First-principles data

At the r2SCAN+rVV10 level, bis(cyclopentadienyl)cobalt adsorbed on a full inhibitor layer of acetylacetone (enol) (bound by Hacac → C5H7O2* + ½ H2; 2.5 per nm²) on clean (0001) surface of ruthenium (1.57 nm² cell) shows a minimum interatomic distance between H of the adsorbed molecule and O of the inhibitor layer of 2.30 Å, a vertical distance of the precursor's Co above the undisturbed layer's highest heavy atom of -0.1 Å and a Q$_{Bader}$(adsorbate) of 0.29 e.

At the r2SCAN+rVV10 level, tetraisopropoxohafnium adsorbed on a full inhibitor layer of acetic acid (bound by AcOH + OH* → C2H3O2* + H2O; 6.7 per nm²) on amorphous HfO2 with 6.7 OH per nm² (1.19 nm² cell) (remark: crowded by its periodic images; one patch of a glass that a learned potential made) shows a minimum interatomic distance between H of the adsorbed molecule and O of the inhibitor layer of 2.26 Å, a vertical distance of the precursor's Hf above the undisturbed layer's highest heavy atom of 2.2 Å and a Q$_{Bader}$(adsorbate) of 0.00 e.